DFT results

Ba5Ca2Ta3O15 (I4/m) by r2SCAN → magnetisation 0.031 T, spin polarisation at Fermi level -95 %
FeAmI6 (C2/m) by r²SCAN+U+rVV10 → magnetisation 0.037 T, spin polarisation at Fermi level 100 %
Fe₃S₈ (R3̄) by r2SCAN → magnetisation 0.14 T, spin polarisation at Fermi level -100 %
K₂TlNpBr₆ (P2₁/c) by r²SCAN+rVV10 → magnetisation 0.13 T
Ba₅Ca₆ (Immm) by r2SCAN → magnetisation 0.002 T, spin polarisation at Fermi level -7 %
V₃Rh₂Ir (Ima2) by r2SCAN → magnetisation 0.12 T, spin polarisation at Fermi level 0.0 %
Fe₃V₂W(PO₄)₆ (R3) by r²SCAN+U → magnetisation 0.11 T
Rh₅Zn (Cmmm) by r2SCAN → magnetisation 0.073 T, spin polarisation at Fermi level 0.0 %